Simulation summary

SnGe3 (R3m), (11-20) surface, 4.2 Å film, hydrogen-capped by PBE+D3 → electron affinity χ 3.3 eV
GaP (No. 166), H_i⁰ center, supercell size: 28 atoms, chemical potential limit: Ga-rich by RPBE (remark: doubtful: it includes the strain energy of another functional's geometry) → formation enthalpy 2.0 eV